A neutral germanium self-interstitial in Th<sub>2</sub>SiGe in Pmc2<sub>1</sub> (32-atom supercell, referenced to the pure elements) was studied in DFT (r2SCAN), where its E<sub>f</sub> equals 2.0 eV.
A (110) film of AlRu (about 8 Å thick, with Ti for the outermost Al) was studied in DFT (LDA), where its mean nearest-neighbour (NN) spacing equals 2.549 Å, its thickness between the outermost atoms equals 6.266 Å and its substituent–host nearest-neighbor distance in the film equals 2.544 Å.
Within DFT (LDA), GaAgBeS<sub>3</sub> in P-1 is found to have a lowest zone-center optical phonon frequency (negative if imaginary) of 41.18 cm^-1.
Within DFT (PBEsol), Hf2TiGeO8 in P2 is found to have a mean electronic dielectric constant ε<sub>∞</sub> of 4.731 and a long-wavelength refractive index n<sub>∞</sub> averaged over polarisation directions of 2.175.
Within DFT (r2SCAN), InAlSc<sub>3</sub>N<sub>5</sub> in Cm is found to have an average electron effective mass of 0.51 mₑ.
Within SevenNet-l3i5 (machine-learned potential), HgZnSeTe in R3m is found to have a VRH shear modulus G of 15.13 GPa, a Young's modulus E in the Hill approximation of 40.45 GPa, a second-order elastic constant C<sub>11</sub> of 66.45 GPa, a second-order elastic constant C<sub>12</sub> of 32.01 GPa, a second-order elastic constant C<sub>13</sub> of 25.75 GPa and a second-order elastic constant C<sub>33</sub> of 72.19 GPa.
Within SevenNet-l3i5 (machine-learned potential), a neutral interstitial boron atom in rock-salt LuS (32-atom supercell, Lu-rich conditions) is found to have an E<sub>f</sub> of 2.4 eV.
A 2D sheet of Nb<sub>2</sub>ZrHf<sub>2</sub>S<sub>10</sub> in Cm (2 ML) was studied in PBE+D3(BJ), where its cleaving energy equals 0.5 J/m².
Within DFT (PBE), a (010) slab of SnInAg in Cm (6.4 Å slab) is found to have a mean nearest-neighbour (NN) spacing of 2.982 Å, a slab thickness between the outermost nuclei of 4.866 Å and a shortest interatomic contact of 2.827 Å.
HgCd<sub>2</sub>F<sub>6</sub> in Immm was studied in GLLB-SC (remark: doubtful), where its reciprocal of the direction-averaged inverse hole effective mass equals 4.335 mₑ.
GaAlScInO<sub>6</sub> in R3 was studied in DFT (PBE), where its volume equals 11 Å3/atom.
A (10-10) slab of wurtzite CdTe (16.2 Å slab) was studied in DFT (PBEsol), where its CBM depth below vacuum equals 4.3 eV. Experimentally, CdTe (cubic, F-43m) has an electron affinity of 4.28 eV.
Within HSE06@PBE, a (110) slab of SnO<sub>2</sub> in I-42d (8.3 Å slab) is found to have a CBM depth below vacuum of 6.3 eV. Experiment gives SnO2 (P42/mnm) an electron affinity of 4.5 eV.
A (110) slab of CuY in Pm-3m (7.3 Å slab) was studied in PW91 (remark: doubtful: it includes the strain energy of another functional's geometry), where its specific surface energy equals 1.3 J/m².
Within DFT (PBE), a (110) slab of Heusler AlFe<sub>2</sub>Cr (7.9 Å slab) (remark: doubtful) is found to have a DOS within ~0.2 eV of E<sub>F</sub> of 0.950 states/eV per atom, a spin polarisation in the vicinity of the Fermi level of -45.93 % and a maximum site-projected spin moment of 1.893 μ_B.
Within rev-vdW-DF2, the (100) surface of IrPtSi2 in Pmn21 (3.5 Å film) is found to have a specific surface energy of 1.7 J/m².